## SrCdSi (P63/mmc)
DFT (r2SCAN) results
wavelength at the reflectance minimum: 400 nm
reflectance at the local minimum of the reflection spectrum: 36 %